Calculated properties

[rev-vdW-DF2] Mg2Al2S3Te2 (#164), nanosheet, 2 ML: ionisation energy = 5.44 eV
[LDA] Rb2CaSn2Se4 (#12), (100) face, 7.7 Å thick film: ionisation energy = 4.70 eV